Calculated properties

Formula & Space group & Case & Functional & Remark & Result \\
\hline
PSG with a 1:8 P:Si atomic ratio (modeled as Si$_{32}$P$_4$O$_{74}$) & - & one Kr atom & r²SCAN on r²SCAN+rVV10 geometries & not checked against measurements; the glass is a bond-switching model & E(host + gas) − E(host) − E(free gas) at the most stable site (median of 5 cells) 0.01 eV \\
clean NiAl(110) surface & - & reaction [C6H6N]* + HfCl4 → Cl* + [C6H6N]HfCl3 at a full inhibitor layer of aniline (bound by aniline → C6H6N* + ½ H2; 4.3 per nm²), 0.92 nm² supercell, gas pressure 10 Pa & transition-state theory on rev-vdW-DF2//r²SCAN+rVV10 & not checked against measurements; a lower path may exist; from a constrained structure, not a true saddle; with estimated vibrations & activation energy for reaction out of the adsorbed state from the Arrhenius equation at 250 °C 2.00 eV; decadic logarithm of the rate coefficient in s⁻¹ for reaction out of the adsorbed state at 250 °C -6.8; log10 of the reactive sticking probability at 250 °C -21.4 \\
MoC & P-6m2 & H migration by the interstitial mechanism & r2SCAN meta-GGA & not checked against measurements; one hop wasn't confirmed by a DFT saddle, so a barrier may be higher & classical energy barrier to three-dimensional migration (no ZPE) 1.17 eV; ZPE-corrected migration barrier for 3D diffusion 1.18 eV \\
polar Pca2₁ orthorhombic ZrO$_2$ & - & (111) film, biaxial strain ε = 0%, lowest-lying unconstrained +P to −P path found, 32 f.u. & HSE06 on r²SCAN+rVV10 geometries & not checked against measurements & ΔE$_{sw}$ (switching barrier) 40.9 meV per formula unit \\
α-Ga2O3 & R-3c & As on O's site, charge -1, no free-carrier scattering, 1e20 defects/cm³, averaged over directions & HSE06 (partly with r²SCAN force constants) + T-matrix and Boltzmann transport & the same calculation in r2SCAN missed its lab check on dopants that give free carriers & lattice thermal conductivity at 300 K with defect scattering from the mass difference only 14.3 W/mK \\
Ga1 In1 O4 Zn1 & #160 & Mg replacing In, ordered structure, +1 charge state & DFT (PBEsol) & - & smallest eigenvalue of the on-site force-constant matrix of Mg 5.1 eV/Å²; on-site force constant of Mg along the intermediate principal axis 12.3 eV/Å²; on-site IFC of Mg (stiffest axis) 12.8 eV/Å² \\
N1 Nb1 & #187 & Al at an interstitial site & r2SCAN meta-GGA & not checked against measurements & dissolution energy of Al, referenced to bulk Al 7.70 eV \\
amorphous SiO2 with 4.1 OH per nm² & - & reaction O-H* + MoO2Cl2 → O-MoO2Cl* + HCl at a full inhibitor layer of acetic acid (bound by AcOH + OH* → C2H3O2* + H2O; 3.4 per nm²), less one molecule per cell,, 1.45 nm² cell & optB88-vdW//r²SCAN+rVV10 & not checked against measurements; an unconfirmed saddle; one patch of a glass that a learned potential made; the slab has a lower form & TS energy relative to separated reactants -0.08 eV; E$_a$ from the adsorbed state 0.76 eV \\
adsorbate-free W (110) facet & - & surface W atom (bonded to 10 W, and to F of the adsorbate; level with the adsorbate-free surface's top heavy atom; one of 5 alike) beside reacted SF6 (split into FS (on W) and 5 × F (on W)), areal coverage of 0.88 per square nanometer & r²SCAN+rVV10 & other products may be lower & smallest bond length d(W–W) 2.62 Å; longest W–W bond length 3.19 Å; d(W–F_ads) 2.25 Å \\
reaction Si(CH3)3(N(C(CH3)(NCH3))(CH3))* → Si(CH3)2(N(C(CH3)(NCH3))(CH3))* + CH3* on Ir(111) & - & - & r²SCAN+rVV10//rev-vdW-DF2 & the same calculation in rev-vdW-DF2 missed its lab check & forward barrier E$_a$,fwd, referenced to the adsorbed reactant 0.62 eV; apparent activation barrier, referenced to the gas-phase reactant -1.83 eV \\
fifth transition state in the aqueous cleavage of the Si-N bond of SiF3-NHSiH3 (a cluster model of silicon nitride) by NH2OH (by its O) & - & 3 further explicit waters, etchant at 1 mol/L, associative path; at this point: H transfer & ωB97M-V/SMD//B3LYP-D4 & - & bond order (Wiberg) of the Si–N linkage to the departing fragment 0.42; q$_{IAO}$(central Si) 1.93 e; q$_{IAO}$(leaving N) -0.94 e \\
amorphous InGaZnO_x (In/Ga/Zn molar ratio 1/4/1) & - & O atom (bonded to 2 Ga and 2 Zn; to 2 Ga and 1 Zn without the defect; 3.12 Å from the defect) at an O vacancy holding two H (charge +2; as one H on metal and a hydroxyl; the missing O was bonded to 1 In and 2 Ga; nearest metals Ga at 1.6 Å, Ga at 2.0 Å, In at 2.6 Å, Ga at 3.2 Å and Ga at 3.3 Å) & LAK on r²SCAN geometries & such values missed their lab check; a learned potential made the glass & C_Q (e²qQ/h) of ¹⁷O -3.57 MHz \\
PH$_3$ on a-Si$_3$N$_4$ with 4.3 NH$_2$ and 4.3 NH per nm² & - & 0.86 intact molecules per nm² & RPBE-D3//r²SCAN+rVV10 & not checked against measurements; one small patch, and a learned potential made the glass; the surface is metastable, as it has a lower form & ΔE$_{ads}$ (negative means binding) -0.35 eV \\
gaseous WOS & - & name: oxosulfidotungsten & ωB97M-V without VV10//ωB97X-D3(BJ) & a ground state's spin is unsure; spin-contaminated & dipole moment μ 3.39 D \\
gaseous c-C5F8 & - & name: octafluorocyclopentene & binary-encounter-Bethe (BEB) theory on Hartree-Fock orbitals with an ωB97M-V threshold & not checked against measurements & 12 eV total electron ionisation (EI) cross-section 0.0388 Å²; 15 eV total electron ionisation (EI) cross-section 0.269 Å²; 20 eV total electron ionisation (EI) cross-section 1.02 Å²; 30 eV total electron ionisation (EI) cross-section 4.65 Å²; 50 eV total electron ionisation (EI) cross-section 9.68 Å²; 70 eV total electron ionisation (EI) cross-section 12.1 Å² \\
alpha-Al2O3 & R-3c & Pd on Al's site, charge +1, no free-carrier scattering, 1e20 defects/cm³, averaged over directions & r²SCAN + T-matrix and Boltzmann transport & this method missed its lab check on dopants that give free carriers; the defect's scattering is probably a little low & lattice thermal conductivity at 300 K with a boundary scattering length of 20 nm 11.3 W/mK; lattice thermal conductivity at 300 K with a boundary scattering length of 100 nm 17.8 W/mK; lattice thermal conductivity at 300 K with a boundary scattering length of 1000 nm 25.8 W/mK \\
gas-phase dissociation ZrMeCl2 → ZrMeCl + Cl & - & - & ωB97M-V//ωB97X-D3(BJ) & not checked against measurements; a ground state's spin is unsure & bond dissociation energy at 0 K 5.41 eV \\
wurtzite GaN & #186 & Tc replacing Ga, N↑ − N↓ equivalent to 1 μB at q = +1 and 0 μB at q = 0 & r2SCAN meta-GGA & from an extrapolated curve; such barriers missed their lab check, and real ones can be far lower & classical activation energy for hole capture at charge 0, from the CC diagram 1.31 eV \\
La-doped wurtzite AlN with La on 33.3% of cation sites & - & (0001) growth plane, 0% biaxial strain, disorder represented by a single quasi-random Al$_{32}$La$_{16}$N$_{48}$ supercell & r2SCAN meta-GGA & not checked against measurements & static dielectric constant perpendicular to c at fixed strain 15.97; clamped static relative permittivity along the c axis 18.02 \\
thermal atomic layer deposition of RhAl on the Al/Rh-terminated RhAl(110) surface with [RhCl(PF₃)₂]2 followed by AlI₃ and then H₂ & - & doses: 10 Pa for 2 s then 100 Pa for 10 s then 100 Pa for 10 s, with 5 s purges & a mean-field microkinetic model on optB88-vdW//rev-vdW-DF2 (worse than guessing on published processes) & this model missed its lab check; growth from the precursor alone may be false; a dose's limit may be the assumed depth at some temperatures & lower limit of the ALD temperature window (scanned from 50 to 400 °C) 200 °C; T$_{max}$ of the ALD window (temperature scan from 50 to 400 °C) 400 °C \\
gas-phase dissociative electron attachment e⁻ + NiCl2(NCMe) → NiCl(NCMe)⁻ + Cl & - & NCMe: acetonitrile & PBE0-D3(BJ)//ωB97X-D3(BJ) & not checked against measurements & thermodynamic threshold (T = 0 K) 2.21 eV \\
bare Mo(110) & - & reaction C2H5S* → C2H5* + S* at a full inhibitor layer of diethyl sulfide (bound by Et2S → C2H5S* + C2H5*; 2.6 per nm²), 1.54 nm² cell & RPBE//r²SCAN+rVV10 & r2SCAN+rVV10 missed its lab check on layers' densities and losses; other bonds change too; the reference surface relaxed to a lower form & activation energy 0.68 eV \\
monoclinic (P21/c) HfO2 with Mg on 6.25% of the cation sites and Ta on 12.5% of the cation sites & - & stress-free, one quasi-random Hf26Ta4Mg2O64 cell & r²SCAN+rVV10 & - & effective coordination number around Ta 6.3; average first-shell bond length of Ta 2.031 Å; effective coordination number around Hf 6.7; average first-shell bond length of Hf 2.121 Å; effective coordination number around Mg 6.4; average first-shell bond length of Mg 2.149 Å \\
hexagonal GeO$_2$ & - & H at an interstitial site, charge 0, spin 1/2, about C1 symmetry, nucleus: Ge with 3 O at 1.78 to 1.82 Å, with the most spin & DD-PBE0 on HSE06 geometries & this charge is never the stable one; the isotropic part lacks core polarization & a$_{iso}$(⁷³Ge) -846 MHz; b(⁷³Ge) (hyperfine tensor with A∥ = a + 2b) -17.3 MHz \\